First-principles data

At the DFT (PBEsol) level, the lanthanum lutetium niobium oxide LaLuNb2O8 (Cm) shows a static dielectric constant of 54.6.
At the DFT (r2SCAN) level, ordered Cs0.25K0.75H (I4/mmm) (biaxial ε∥ = +1.6%, (001) plane) shows a static dielectric constant of 12.7.
According to DFT (r2SCAN), Lu2C3N6 (R-3c) (+1.6% [1-100] uniaxial strain) has a static dielectric constant of 8.4.
According to DFT (r2SCAN), ordered Mg0.6Zn0.4O (C2/m) has a static dielectric constant of 14.2.